{"compound": "Heusler Ru2VGa", "method": "r2SCAN", "phonon-limited resistivity at 300 K [μΩ cm]": 24}